{"compound": "SiMe3Cl adsorbed on dried amorphous SiO2, with strained, exposed Si and 1.4 free OH per nm²", "system": "adsorbed without dissociation, 0.69/nm²", "method": "RPA@PBEsol//r2SCAN+rVV10", "remark": "not checked against measurements; one small patch, and a learned potential made the glass; the surface is metastable, as it has a lower form", "adsorption energy (negative if bound) [eV]": -0.47}
{"compound": "AlMe2(OiPr) adsorbed on bare α-Al2O3(0001)", "system": "adsorbed without dissociation, 0.73/nm²", "method": "HSE06-D3//r2SCAN+rVV10", "remark": "not checked against measurements; counts from the monomer, though the vapour can be largely dimers; at best metastable, as a reacted form is lower in r2SCAN+rVV10", "adsorption energy (negative if bound) [eV]": -5.21}
{"compound": "RuCp2 adsorbed on Si(100)-(2×1), with one F on each dimer atom", "system": "adsorbed without dissociation, 0.85/nm²", "method": "r2SCAN+rVV10", "remark": "not checked against measurements; the gap nearly closes, so it's sensitive to the cell and method", "adsorption energy (negative if bound) [eV]": -0.44}
{"compound": "HfCp2Me2 adsorbed on bare Ru(0001)", "system": "coverage 0.99 per nm², intact", "method": "vdW-DF2", "remark": "the same calculation in r2SCAN+rVV10 missed its lab check; at best metastable, as a reacted form is lower in r2SCAN+rVV10", "adsorption energy (negative if bound) [eV]": -0.61}
{"compound": "ZrCp(NMe2)3 adsorbed on amorphous HfO2 with 6.7 OH per nm²", "system": "adsorbed without dissociation, 0.84/nm²", "method": "ωB97M-V//r2SCAN+rVV10", "remark": "not checked against measurements; one small patch, and a learned potential made the glass; a bond of the surface opens", "adsorption energy (negative if bound) [eV]": -1.76}
{"compound": "MoO2Br2 adsorbed on Mo(110) precovered with 8.0 O per nm²", "system": "1.12 nm² cell", "method": "optB88-vdW//rev-vdW-DF2", "remark": "the same calculation in rev-vdW-DF2 missed its lab check on clean surfaces; the layer rearranges into a higher form than its reference, and a lower one may exist; it may split as it lands", "adsorption energy (negative if bound) [eV]": -3.63, "change in adsorption energy from the clean surface (positive if weaker) [eV]": 1.74}